{"compound": "GaI4Na3", "space_group": "I4/mmm", "system": "+1.5% uniaxial strain along [110]", "method": "r2SCAN", "ΔE vs. the undeformed cell [meV atom⁻¹]": 0.426, "uniaxial tensile stress (negative in compression) [GPa]": 0.308}
{"compound": "CuPd3Pt2", "space_group": "P4/mmm", "system": "+0.8% uniaxial strain along [100]", "method": "PET-OMat-S (machine-learned potential)", "ΔE vs. the undeformed cell [meV atom⁻¹]": 0.438, "uniaxial tensile stress (negative in compression) [GPa]": 1.159}
{"compound": "AuCuSn8", "space_group": "C222", "system": "+1.6% biaxial strain in the (010) plane", "method": "SevenNet-l3i5 (machine-learned potential)", "ΔE vs. the undeformed cell [meV atom⁻¹]": 1.766, "average in-plane normal stress (+ tensile, − compressive) [GPa]": 0.702}
{"compound": "tetragonal PdS", "system": "+1.2% uniaxial strain along [100]", "method": "r2SCAN", "ΔE vs. the undeformed cell [meV atom⁻¹]": 0.827, "uniaxial tensile stress (negative in compression) [GPa]": 1.315}
{"compound": "SbSc2Se", "space_group": "R-3m", "system": "-3.6% biaxial strain in the (11-20) plane", "method": "MACE-MPA-0 (machine-learned potential)", "ΔE vs. the undeformed cell [meV atom⁻¹]": 25.73, "average in-plane normal stress (+ tensile, − compressive) [GPa]": -5.300}
{"compound": "Ag2Se3Sn", "space_group": "Cmc21", "system": "-3% biaxial strain in the (001) plane", "method": "PBEsol", "ΔE vs. the undeformed cell [meV atom⁻¹]": 10.64, "average in-plane normal stress (+ tensile, − compressive) [GPa]": -2.012}
{"compound": "Ba2HfZrF12", "space_group": "C222", "system": "+1.5% biaxial strain in the (100) plane", "method": "PBEsol", "ΔE vs. the undeformed cell [meV atom⁻¹]": 2.835, "average in-plane normal stress (+ tensile, − compressive) [GPa]": 2.584}
{"compound": "AlGa4Sb5", "space_group": "Cm", "system": "+1.5% uniaxial strain along [0001], other dimensions held", "method": "r2SCAN", "ΔE vs. the undeformed cell [meV atom⁻¹]": 2.095, "uniaxial tensile stress (negative in compression) [GPa]": 1.592}
{"compound": "Mo3Pt5", "space_group": "Pmm2", "system": "+1.2% uniaxial strain along [100]", "method": "MEAM (force field)", "ΔE vs. the undeformed cell [meV atom⁻¹]": 0.860, "uniaxial tensile stress (negative in compression) [GPa]": 1.500}
{"compound": "Co4Pt3Mn2", "space_group": "C2/m", "system": "-1.2% biaxial strain in the (001) plane", "method": "r2SCAN", "remark": "doubtful", "ΔE vs. the undeformed cell [meV atom⁻¹]": 1.921, "average in-plane normal stress (+ tensile, − compressive) [GPa]": -1.567}
{"compound": "monoclinic O3Y2", "space_group": "C2/m", "system": "+4.5% biaxial strain in the (010) plane", "method": "PET-MAD-S 1.6+D3(BJ) (machine-learned potential)", "ΔE vs. the undeformed cell [meV atom⁻¹]": 42.87, "average in-plane normal stress (+ tensile, − compressive) [GPa]": 11.06}
{"compound": "In3Pt2", "space_group": "P-3m1", "system": "-4.5% uniaxial strain along [0001], other dimensions held", "method": "PET-OMAD-S (machine-learned potential)", "ΔE vs. the undeformed cell [meV atom⁻¹]": 32.03, "uniaxial tensile stress (negative in compression) [GPa]": -12.78}
{"compound": "Al3GaLa2Pd4", "space_group": "P-4m2", "system": "-3.6% uniaxial strain along [001], other dimensions held", "method": "LDA+SOC", "remark": "doubtful", "ΔE vs. the undeformed cell [meV atom⁻¹]": 11.48}
{"compound": "Ni8N", "space_group": "Fm-3m", "system": "+1.5% uniaxial strain along [001]", "method": "PBEsol", "ΔE vs. the undeformed cell [meV atom⁻¹]": 1.214, "uniaxial tensile stress (negative in compression) [GPa]": 2.595}
{"compound": "Pu3Sn", "space_group": "P4mm", "system": "+1.5% biaxial strain in the (100) plane, other dimensions held", "method": "MACE-MPA-0 (machine-learned potential)", "remark": "doubtful", "ΔE vs. the undeformed cell [meV atom⁻¹]": 4.122, "average in-plane normal stress (+ tensile, − compressive) [GPa]": 1.621}
{"compound": "IrMn3", "space_group": "I4/mmm", "system": "+1.2% biaxial strain in the (001) plane", "method": "MACE-MPA-0 (machine-learned potential)", "ΔE vs. the undeformed cell [meV atom⁻¹]": 2.280, "average in-plane normal stress (+ tensile, − compressive) [GPa]": 2.342}